formula, symmetry, functional, reflectance (450 nm) [%], reflectance (550 nm) [%], reflectance (633 nm) [%], reflectance (650 nm) [%]
Mg₄Ir₃Cu, "I4/mmm, no. 139", r²SCAN, 56, 63, 66, 68
Ni₂RhZnC, "P4/mmm, no. 123", r²SCAN, 52, 48, 50, 50